DFT results

## ZrTa5C6 (space group Cmmm), (010) surface, 13.4 Å film
DFT-PBEsol results
surface energy γ: 1.82 J/m²